A15 AuTa3, Mo_Ta, 1/24 substitution
functional: MACE-MPA-0 (machine-learned potential)
ΔE_sub: 0.03 eV

intermetallic Ti2Ru [P4/mmm], Ag_Ru, 1/8 substitution
functional: OFR2
remark: doubtful: it includes the strain energy of another functional's geometry
ΔE_sub: 2.14 eV

magnesium vanadium oxide Mg3V2O8 [Cmce], P_O (site 1 of 3), 1/16 substitution
functional: DFT-PBEsol
ΔE_sub: 7.05 eV

Mg2Cd4Se3Te3 [Cm], Zn substituting for Mg (next to 3 Se and 1 Te), 1 in 6
functional: PET-OMat-S+D3(BJ) (machine-learned potential)
ΔE_sub: 1.26 eV

Ga2AlPAs2 [C2], Pb substituting for Ga (next to 3 As and 1 P), 1 in 12
functional: optB86b-vdW
remark: doubtful: it includes the strain energy of another functional's geometry
ΔE_sub: 1.94 eV

platinum bismuth selenide Pt3Bi2Se2 [I2_13], Sn_Pt, 1/12 substitution
functional: AM05
remark: doubtful: it includes the strain energy of another functional's geometry
ΔE_sub: 1.18 eV

super-Cmcm InSb, Fe_In (site 2 of 2), 1/12 substitution
functional: DFT-r2SCAN
remark: doubtful: the cells may differ in a second way, such as a distortion that only some of them made, so their differences needn't come from the stated change
ΔE_sub: 1.61 eV

nickel indium oxide Ni2InO4 [I4_1/amd], Mg_Ni, 1/8 substitution
functional: DFT-r2SCAN
ΔE_sub: -3.67 eV

barium zinc germanide BaZnGe3 [I4mm], Al_Zn, 1/5 substitution
functional: PET-OMAD-S (machine-learned potential)
ΔE_sub: 0.03 eV

chalcopyrite CuGaTe2, Se_Cu, 1/16 substitution
functional: DFT-HSE06
remark: doubtful: it includes the strain energy of another functional's geometry
ΔE_sub: 2.52 eV

TaMoRu3Pt3 [P-6m2], Cu substituting for Pt, 1 in 9
functional: DFT-PBEsol
ΔE_sub: 0.98 eV

tetragonal FeSi2, Bi_Si, 1/16 substitution
functional: DFT-PBEsol
ΔE_sub: 3.56 eV

copper aluminum telluride CuAlTe2 [I-42d], Zn_Cu, 1/8 substitution
functional: DFT (LDA)
remark: doubtful: it includes the strain energy of another functional's geometry
ΔE_sub: 0.99 eV

cesium silver titanium sulfide Cs2Ag2TiS4 [P4_2/mcm], Zr_Ti, 1/4 substitution
functional: DFT-r2SCAN
ΔE_sub: -0.38 eV

BaScCuSe3 [Cmcm], I substituting for Se (4-fold site), 1 in 18
functional: rev-vdW-DF2
remark: doubtful: it includes the strain energy of another functional's geometry
ΔE_sub: 1.26 eV

B2 AlPd [Pm-3m], Cu_Al, 1/16 substitution
functional: PET-OMat-S (machine-learned potential)
ΔE_sub: 0.89 eV

Cd4HgS3Te2 [Cm], Bi_Te (next to 2 Cd and 2 Hg), 1/6 substitution
functional: DFT-r2SCAN
remark: doubtful
ΔE_sub: 1.58 eV

Pb8S7Se [Cmmm], Cl_S (site 2 of 3), 1/14 substitution
functional: DFT-PBEsol
remark: doubtful
ΔE_sub: -0.29 eV

Ge2InO7Sc [C2], Ca_Sc, 1/4 substitution
functional: DFT-r2SCAN
ΔE_sub: 4.02 eV

manganese platinum palladium arsenide MnPt4PdAs [P4/mmm], Cr_Mn, 1/4 substitution
functional: DFT-r2SCAN
ΔE_sub: 0.90 eV

cadmium mercury zinc telluride Cd2HgZnTe4 [R3m], Ga_Hg, 1/4 substitution
functional: PET-OMAD-S (machine-learned potential)
ΔE_sub: -0.13 eV

aluminum chloride AlCl3, Sn_Al in a sheet, 1/8 substitution
functional: DFT-PBEsol
ΔE_sub: 3.07 eV

TaNb2CN2 [P3m1], Se substituting for C (site 1 of 2), 1 in 8
functional: SevenNet-l3i5 (machine-learned potential)
ΔE_sub: 2.27 eV

tin silicide SnSi3 [P3m1], As_Sn (site 2 of 2), 1/8 substitution
functional: PET-OMAD-S (machine-learned potential)
ΔE_sub: -0.07 eV